DFT results

## ordered Zr₀.₅Ti₀.₅S₂ (R-3m, No. 166)
r2SCAN results
average DOS within approximately ±0.2 eV of the Fermi level: 0.361 states/eV per atom

## Ru₂LaSi₂ (I4/mmm, No. 139)
r2SCAN results
average DOS within approximately ±0.2 eV of the Fermi level: 0.400 states/eV per atom

## PbGe₅C₂ (P3m1, No. 156), at p = 8 GPa
rVV10 results
remark: doubtful: the k-mesh, or the interpolation on it, may be too coarse
average DOS within approximately ±0.2 eV of the Fermi level: 0.230 states/eV per atom

## AuCuBr₂ (R-3m, No. 166)
PBEsol results
average DOS within approximately ±0.2 eV of the Fermi level: 0.332 states/eV per atom
mean Fermi speed: 3.244 10⁵ m/s